optB88-vdW gives monoclinic InCu₇O₄ (No. 12) (under biaxial strain of +2.4% in the (001) plane) a hole mass (harmonic mean over directions) of 1.231 m_e, an energy relative to the unstrained cell of 1.164 meV/atom and a mean in-plane stress, positive in tension of 0.659 GPa. PBEsol gives SnGeN2 (Ima2) (+1.5% biaxial strain in the (010) plane) a hole mass (harmonic mean over directions) of 0.654 m_e. PBE+D3(BJ) predicts that monoclinic Sn₄SSe₇ (No. 6) has a hole mass (harmonic mean over directions) of 0.599 m_e. PBE predicts that tetragonal Pb₂CrMoO₈ (No. 119) (fixed Ca₂CrMoO₈ cell) (remark: doubtful) has a hole mass (harmonic mean over directions) of 0.419 m_e.